Calculated properties

rhombohedral Hg2Cd3S4Te (R3m), under biaxial strain of +1.5% in the (10-10) plane | Stillinger-Weber (force field) | average volume per atom: 26.9 Å3/atom
orthorhombic Nb5B6 (Cmmm), under biaxial strain of +0.5% in the (001) plane | MACE-MPA-0 (machine-learned potential) | average volume per atom: 11.0 Å3/atom
rhombohedral NiCo4Ge2 (R-3m), under biaxial strain of +0.75% in the (0001) plane | SevenNet-l3i5 (machine-learned potential) | average volume per atom: 12.5 Å3/atom
hexagonal RuCo5 (P-62m) | r2SCAN+rVV10 (remark: doubtful) | average volume per atom: 11.2 Å3/atom
rhombohedral CaNi4In2Sn (R-3m) | hybrid DFT (HSE06) | average volume per atom: 16.8 Å3/atom
hexagonal Mg2NiAl (P63/mmc) | EAM (force field) | average volume per atom: 19.0 Å3/atom
BaBi2 (P21/m) | BLYP | average volume per atom: 42.5 Å3/atom
monoclinic AgCu2S2O10 (C2/m), uniaxially strained by -1% along [010] | DFT (r2SCAN) | average volume per atom: 11.9 Å3/atom